{"compound": "amorphous InGaO_x (In/Ga = 3/1)", "system": "O atom (bonded to 3 In; 2.14 Å from the defect) at interstitial H (charge +1; as a hydroxyl; nearest metals In at 2.5 Å, In at 2.7 Å, In at 2.9 Å, In at 3.0 Å and In at 3.1 Å)", "method": "r2SCAN", "remark": "not checked against measurements; a learned potential made the glass; without the cell's charged background, about 0.2 eV higher per unit of positive charge; with the core hole its sign may differ", "initial-state oxygen 1s core-electron binding energy minus its mean value in the film without defects [eV]": 0.11, "initial-state oxygen 1s core-electron binding energy minus that of the same atom without the defect [eV]": 0.22}
{"compound": "amorphous InZnO_x (In/Zn = 2/1)", "system": "O atom (bonded to 3 In and 1 Zn; 2.76 Å from the defect) at an O vacancy holding one H (charge -1; as H on metal; the missing O was bonded to 4 In; nearest metals In at 1.7 Å, In at 2.4 Å, In at 2.5 Å, In at 2.5 Å and Zn at 2.8 Å)", "method": "r2SCAN", "remark": "not checked against measurements; a learned potential made the glass; it may ionize in a larger cell; metals trap two of the electrons, and in HSE06 such forms are almost never as stable as charge +1; includes a lasting rearrangement of the glass; without the cell's charged background, about 0.2 eV higher per unit of positive charge; with the core hole its sign may differ", "initial-state oxygen 1s core-electron binding energy minus its mean value in the film without defects [eV]": 0.21, "initial-state oxygen 1s core-electron binding energy minus that of the same atom without the defect [eV]": 0.46}
{"compound": "amorphous InGaZnO_x (In/Ga/Zn molar ratio 1/2/1)", "system": "O atom (bonded to 2 In and 1 Ga; 3.47 Å from the defect) at interstitial H (charge +1; as a hydroxyl; nearest metals Ga at 2.5 Å, Ga at 2.5 Å, Zn at 2.9 Å, In at 3.0 Å and In at 3.9 Å)", "method": "r2SCAN", "remark": "not checked against measurements; a learned potential made the glass; without the cell's charged background, about 0.2 eV higher per unit of positive charge; with the core hole its sign may differ", "initial-state oxygen 1s core-electron binding energy minus its mean value in the film without defects [eV]": -0.05, "initial-state oxygen 1s core-electron binding energy minus that of the same atom without the defect [eV]": -0.03}
{"compound": "amorphous GaZnO_x (Ga/Zn = 1/1)", "system": "O atom (bonded to 2 Ga and 1 Zn; 3.36 Å from the defect) at interstitial H (charge -1; as a hydroxyl; nearest metals Ga at 2.4 Å, Ga at 2.6 Å, Zn at 2.7 Å, Ga at 2.8 Å and Ga at 2.8 Å)", "method": "r2SCAN", "remark": "not checked against measurements; a learned potential made the glass; metals trap two of the electrons; without the cell's charged background, about 0.2 eV higher per unit of positive charge; with the core hole its sign may differ", "initial-state oxygen 1s core-electron binding energy minus its mean value in the film without defects [eV]": -0.62, "initial-state oxygen 1s core-electron binding energy minus that of the same atom without the defect [eV]": 0.22}
{"compound": "amorphous InGaO_x (In/Ga = 1/2)", "system": "O atom (bonded to 2 In and 2 Ga; to 1 In and 2 Ga without the defect; 2.38 Å from the defect) at interstitial H (charge -1; as H on metal; nearest metals Ga at 1.6 Å, In at 2.1 Å, Ga at 2.8 Å, Ga at 2.8 Å and Ga at 2.8 Å)", "method": "r2SCAN", "remark": "not checked against measurements; a learned potential made the glass; usually not the lowest form at this charge; without the cell's charged background, about 0.2 eV higher per unit of positive charge; with the core hole its sign may differ", "initial-state oxygen 1s core-electron binding energy minus its mean value in the film without defects [eV]": 0.16, "initial-state oxygen 1s core-electron binding energy minus that of the same atom without the defect [eV]": -0.41}
{"compound": "amorphous InGaZnO_x (In/Ga/Zn molar ratio 5/1/6)", "system": "O atom (bonded to 2 In, 1 Ga and 1 Zn; 2.40 Å from the defect) at an O vacancy holding one H (charge -1; as H on metal; the missing O was bonded to 3 In and 1 Ga; nearest metals In at 2.2 Å, In at 2.6 Å, Ga at 2.7 Å, In at 2.8 Å and In at 3.3 Å)", "method": "r2SCAN", "remark": "not checked against measurements; a learned potential made the glass; it may ionize in a larger cell; metals trap two of the electrons, and in HSE06 such forms are almost never as stable as charge +1; without the cell's charged background, about 0.2 eV higher per unit of positive charge; with the core hole its sign may differ", "initial-state oxygen 1s core-electron binding energy minus its mean value in the film without defects [eV]": -0.25, "initial-state oxygen 1s core-electron binding energy minus that of the same atom without the defect [eV]": -0.22}
{"compound": "amorphous InZnO_x (In/Zn = 1/2)", "system": "O atom (bonded to 2 In and 2 Zn; 2.67 Å from the defect) at an O vacancy (charge 0; the missing O was bonded to 4 Zn; nearest metals Zn at 1.6 Å, Zn at 1.7 Å, Zn at 1.8 Å, Zn at 2.4 Å and Zn at 3.4 Å)", "method": "r2SCAN", "remark": "not checked against measurements; a learned potential made the glass; with the core hole its sign may differ", "initial-state oxygen 1s core-electron binding energy minus its mean value in the film without defects [eV]": 0.06, "initial-state oxygen 1s core-electron binding energy minus that of the same atom without the defect [eV]": 0.03}
{"compound": "amorphous InGaZnO_x (In/Ga/Zn molar ratio 2/3/1)", "system": "O atom (bonded to 3 In and 1 Zn; 3.14 Å from the defect) at an O vacancy (charge +2; the missing O was bonded to 1 In and 2 Ga; nearest metals Ga at 2.4 Å, In at 2.5 Å, Ga at 3.4 Å, In at 3.4 Å and Ga at 3.4 Å)", "method": "r2SCAN", "remark": "not checked against measurements; a learned potential made the glass; includes a lasting rearrangement of the glass; without the cell's charged background, about 0.2 eV higher per unit of positive charge; with the core hole its sign may differ", "initial-state oxygen 1s core-electron binding energy minus its mean value in the film without defects [eV]": -0.13, "initial-state oxygen 1s core-electron binding energy minus that of the same atom without the defect [eV]": 0.04}
{"compound": "amorphous InGaO_x (In/Ga = 1/1)", "system": "O atom (neighbours In at 2.04 Å (which has 5 O), In at 2.05 Å (5 O), In at 2.22 Å (5 O); 2.55 Å from the defect) at an O vacancy holding one H (charge -1; as H on metal; the missing O was bonded to 3 In and 1 Ga; nearest metals In at 1.6 Å, Ga at 1.7 Å, In at 2.4 Å, In at 2.4 Å and Ga at 3.6 Å)", "method": "r2SCAN", "remark": "not checked against measurements; a learned potential made the glass; metals trap two of the electrons, and in HSE06 such forms are almost never as stable as charge +1; without the cell's charged background, about 0.2 eV higher per unit of positive charge; with the core hole its sign may differ", "initial-state oxygen 1s core-electron binding energy minus its mean value in the film without defects [eV]": -0.44, "initial-state oxygen 1s core-electron binding energy minus that of the same atom without the defect [eV]": 0.33}
{"compound": "amorphous GaZnO_x (Ga/Zn = 2/1)", "system": "O atom (bonded to 2 Ga and 1 Zn; 2.67 Å from the defect) at an O vacancy (charge +2; the missing O was bonded to 3 Ga; nearest metals Ga at 2.5 Å, Ga at 3.3 Å, Zn at 3.3 Å, Zn at 3.4 Å and Ga at 3.5 Å)", "method": "r2SCAN", "remark": "not checked against measurements; a learned potential made the glass; includes a lasting rearrangement of the glass; without the cell's charged background, about 0.2 eV higher per unit of positive charge; with the core hole its sign may differ", "initial-state oxygen 1s core-electron binding energy minus its mean value in the film without defects [eV]": 0.19, "initial-state oxygen 1s core-electron binding energy minus that of the same atom without the defect [eV]": 0.17}
{"compound": "amorphous InGaZnO_x (In/Ga/Zn molar ratio 1/3/6)", "system": "O atom (bonded to 2 Ga and 1 Zn; 2.87 Å from the defect) at an O vacancy holding one H (charge +1; as H on metal; the missing O was bonded to 1 Ga and 3 Zn; nearest metals Zn at 1.7 Å, Zn at 2.1 Å, Ga at 2.7 Å, Zn at 2.7 Å and Ga at 3.5 Å)", "method": "r2SCAN", "remark": "not checked against measurements; a learned potential made the glass; without the cell's charged background, about 0.2 eV higher per unit of positive charge; with the core hole its sign may differ", "initial-state oxygen 1s core-electron binding energy minus its mean value in the film without defects [eV]": 0.08, "initial-state oxygen 1s core-electron binding energy minus that of the same atom without the defect [eV]": -0.03}
{"compound": "amorphous InGaZnO4", "system": "O atom (bonded to 1 In and 2 Ga; 2.31 Å from the defect) at an O vacancy with one H 2.4 Å away (charge -1; as H on metal; the missing O was bonded to 3 In and 1 Ga; the metals nearest to the vacant site are Ga at 1.4 Å, In at 1.9 Å, In at 2.1 Å, In at 2.5 Å and Ga at 3.4 Å)", "method": "r2SCAN", "remark": "not checked against measurements; a learned potential made the glass; it may ionize in a larger cell; metals trap two of the electrons, and in HSE06 such forms are almost never as stable as charge +1; without the cell's charged background, about 0.2 eV higher per unit of positive charge; with the core hole its sign may differ", "initial-state oxygen 1s core-electron binding energy minus its mean value in the film without defects [eV]": 0.35, "initial-state oxygen 1s core-electron binding energy minus that of the same atom without the defect [eV]": -0.09}
{"compound": "amorphous In-Ga-Zn oxide (In:Ga:Zn = 5:1:3)", "system": "O atom (bonded to 1 In, 1 Ga and 2 Zn; to 1 Ga and 2 Zn without the defect; 2.73 Å from the defect) at an O vacancy holding one H (charge +1; as H on metal; the missing O was bonded to 2 In and 2 Zn; nearest metals In at 1.9 Å, Zn at 2.0 Å, Zn at 2.4 Å, In at 2.6 Å and Ga at 3.5 Å)", "method": "r2SCAN", "remark": "not checked against measurements; a learned potential made the glass; without the cell's charged background, about 0.2 eV higher per unit of positive charge; with the core hole its sign may differ", "initial-state oxygen 1s core-electron binding energy minus its mean value in the film without defects [eV]": 0.68, "initial-state oxygen 1s core-electron binding energy minus that of the same atom without the defect [eV]": 0.23}
{"compound": "amorphous In-Zn oxide (In:Zn = 1:3)", "system": "O atom (bonded to 1 In and 3 Zn; to 1 In and 4 Zn without the defect; 1.76 Å from the defect) at interstitial H (charge -1; as a hydroxyl; nearest metals Zn at 2.3 Å, Zn at 2.4 Å, Zn at 2.5 Å, Zn at 2.5 Å and Zn at 2.5 Å)", "method": "r2SCAN", "remark": "not checked against measurements; a learned potential made the glass; it may ionize in a larger cell; metals trap two of the electrons, and in HSE06 such forms are almost never as stable as charge +1; without the cell's charged background, about 0.2 eV higher per unit of positive charge; with the core hole its sign may differ", "initial-state oxygen 1s core-electron binding energy minus its mean value in the film without defects [eV]": 0.17, "initial-state oxygen 1s core-electron binding energy minus that of the same atom without the defect [eV]": 0.03}
{"compound": "amorphous InGaZnO_x (In/Ga/Zn molar ratio 2/1/1)", "system": "O atom (bonded to 3 In; 2.47 Å from the defect) at an O vacancy holding two H (charge 0; as two H on metals; the missing O was bonded to 1 In, 2 Ga and 1 Zn; nearest metals Ga at 1.7 Å, Zn at 1.8 Å, In at 2.2 Å, Ga at 3.1 Å and In at 3.7 Å)", "method": "r2SCAN", "remark": "not checked against measurements; a learned potential made the glass; with the core hole its sign may differ", "initial-state oxygen 1s core-electron binding energy minus its mean value in the film without defects [eV]": -0.53, "initial-state oxygen 1s core-electron binding energy minus that of the same atom without the defect [eV]": -0.43}
{"compound": "amorphous GaZnO_x (Ga/Zn = 5/1)", "system": "O atom (neighbours Ga at 1.83 Å (which has 4 O), Ga at 1.88 Å (4 O), Ga at 1.90 Å (4 O); 3.55 Å from the defect) at an O vacancy with one H 3.9 Å away (charge +1; as H on metal; the missing O was bonded to 3 Ga; the metals nearest to the vacant site are Ga at 1.8 Å, Ga at 2.1 Å, Ga at 2.4 Å, Ga at 2.9 Å and Ga at 3.2 Å)", "method": "r2SCAN", "remark": "not checked against measurements; a learned potential made the glass; without the cell's charged background, about 0.2 eV higher per unit of positive charge; with the core hole its sign may differ", "initial-state oxygen 1s core-electron binding energy minus its mean value in the film without defects [eV]": 0.56, "initial-state oxygen 1s core-electron binding energy minus that of the same atom without the defect [eV]": 0.86}
{"compound": "amorphous InZnO_x (In/Zn = 5/1)", "system": "O atom (bonded to 4 In; 2.60 Å from the defect) at an O vacancy with one H 2.8 Å away (charge -1; as H on metal; the missing O was bonded to 3 In; the metals nearest to the vacant site are In at 1.5 Å, In at 1.9 Å, In at 2.3 Å, In at 2.8 Å and In at 3.4 Å)", "method": "r2SCAN", "remark": "not checked against measurements; a learned potential made the glass; metals trap two of the electrons, and in HSE06 such forms are almost never as stable as charge +1; without the cell's charged background, about 0.2 eV higher per unit of positive charge; with the core hole its sign may differ", "initial-state oxygen 1s core-electron binding energy minus its mean value in the film without defects [eV]": -0.36, "initial-state oxygen 1s core-electron binding energy minus that of the same atom without the defect [eV]": -0.22}
{"compound": "amorphous InGaZnO_x (In/Ga/Zn molar ratio 2/1/3)", "system": "O atom (bonded to 1 In, 1 Ga and 2 Zn; 3.41 Å from the defect) at an O vacancy (charge 0; the missing O was bonded to 2 In and 1 Zn; nearest metals Zn at 1.3 Å, In at 2.1 Å, In at 2.2 Å, Ga at 2.9 Å and Ga at 3.0 Å)", "method": "r2SCAN", "remark": "not checked against measurements; a learned potential made the glass; with the core hole its sign may differ", "initial-state oxygen 1s core-electron binding energy minus its mean value in the film without defects [eV]": 0.37, "initial-state oxygen 1s core-electron binding energy minus that of the same atom without the defect [eV]": -0.20}
{"compound": "amorphous InGaO_x (In/Ga = 1/5)", "system": "O atom (bonded to 1 In and 2 Ga; 3.78 Å from the defect) at interstitial H (charge +1; as a hydroxyl; nearest metals Ga at 2.5 Å, In at 2.6 Å, Ga at 2.6 Å, In at 2.6 Å and Ga at 2.7 Å)", "method": "r2SCAN", "remark": "not checked against measurements; a learned potential made the glass; without the cell's charged background, about 0.2 eV higher per unit of positive charge; with the core hole its sign may differ", "initial-state oxygen 1s core-electron binding energy minus its mean value in the film without defects [eV]": 0.30, "initial-state oxygen 1s core-electron binding energy minus that of the same atom without the defect [eV]": 0.10}
{"compound": "amorphous InGaZnO_x (In/Ga/Zn molar ratio 2/1/2)", "system": "O atom (bonded to 2 In, 1 Ga and 1 Zn; 2.77 Å from the defect) at an O vacancy with one H 2.9 Å away (charge -1; as H on metal; the missing O was bonded to 2 Ga and 1 Zn; the metals nearest to the vacant site are In at 2.1 Å, In at 2.1 Å, Zn at 2.2 Å, Zn at 3.3 Å and Ga at 3.4 Å)", "method": "r2SCAN", "remark": "not checked against measurements; a learned potential made the glass; it may ionize in a larger cell; metals trap two of the electrons, and in HSE06 such forms are almost never as stable as charge +1; includes a lasting rearrangement of the glass; without the cell's charged background, about 0.2 eV higher per unit of positive charge; with the core hole its sign may differ", "initial-state oxygen 1s core-electron binding energy minus its mean value in the film without defects [eV]": -0.10, "initial-state oxygen 1s core-electron binding energy minus that of the same atom without the defect [eV]": 0.32}
{"compound": "amorphous InGaO_x (In/Ga = 2/1)", "system": "O atom (bonded to 3 In and 1 Ga; 2.38 Å from the defect) at interstitial H (charge -1; as H on metal; nearest metals In at 1.9 Å, In at 2.0 Å, In at 2.3 Å, Ga at 3.2 Å and In at 3.3 Å)", "method": "r2SCAN", "remark": "not checked against measurements; a learned potential made the glass; usually not the lowest form at this charge; without the cell's charged background, about 0.2 eV higher per unit of positive charge; with the core hole its sign may differ", "initial-state oxygen 1s core-electron binding energy minus its mean value in the film without defects [eV]": 0.14, "initial-state oxygen 1s core-electron binding energy minus that of the same atom without the defect [eV]": -0.67}
{"compound": "amorphous InGaZnO_x (In/Ga/Zn molar ratio 1/4/1)", "system": "O atom (of a hydroxyl; neighbours Zn at 1.92 Å (which has 3 O), Zn at 2.06 Å (4 O), Ga at 2.22 Å (6 O); H at 0.968 Å; 0.97 Å from the defect) at an O vacancy holding two H (charge +2; as one H on metal and a hydroxyl; the missing O was bonded to 1 In, 1 Ga and 2 Zn; nearest metals Zn at 1.9 Å, Zn at 2.0 Å, Ga at 2.2 Å, In at 2.4 Å and Ga at 3.5 Å)", "method": "r2SCAN", "remark": "not checked against measurements; a learned potential made the glass; the structure isn't a minimum in HSE06; without the cell's charged background, about 0.2 eV higher per unit of positive charge; with the core hole its sign may differ", "initial-state oxygen 1s core-electron binding energy minus its mean value in the film without defects [eV]": 0.90, "initial-state oxygen 1s core-electron binding energy minus that of the same atom without the defect [eV]": 1.14}
{"compound": "amorphous InGaZnO_x (In/Ga/Zn molar ratio 1/3/2)", "system": "O atom (bonded to 1 Ga and 2 Zn; 1.63 Å from the defect) at interstitial H (charge +1; as a hydroxyl; nearest metals Ga at 2.3 Å, Zn at 2.4 Å, Zn at 2.5 Å, Zn at 2.7 Å and Ga at 2.9 Å)", "method": "r2SCAN", "remark": "not checked against measurements; a learned potential made the glass; includes a lasting rearrangement of the glass; without the cell's charged background, about 0.2 eV higher per unit of positive charge; with the core hole its sign may differ", "initial-state oxygen 1s core-electron binding energy minus its mean value in the film without defects [eV]": 0.29, "initial-state oxygen 1s core-electron binding energy minus that of the same atom without the defect [eV]": -0.01}
{"compound": "amorphous InZnO_x (In/Zn = 1/1)", "system": "O atom (neighbours Zn at 2.04 Å (which has 3 O), In at 2.10 Å (6 O), In at 2.15 Å (5 O); 2.36 Å from the defect) at an O vacancy with one H 2.2 Å away (charge -1; as H on metal; the missing O was bonded to 2 In and 1 Zn; the metals nearest to the vacant site are Zn at 1.7 Å, In at 1.7 Å, In at 1.9 Å, Zn at 3.1 Å and Zn at 3.5 Å)", "method": "r2SCAN", "remark": "not checked against measurements; a learned potential made the glass; it may ionize in a larger cell; metals trap two of the electrons, and in HSE06 such forms are almost never as stable as charge +1; without the cell's charged background, about 0.2 eV higher per unit of positive charge; with the core hole its sign may differ", "initial-state oxygen 1s core-electron binding energy minus its mean value in the film without defects [eV]": -0.23, "initial-state oxygen 1s core-electron binding energy minus that of the same atom without the defect [eV]": -0.25}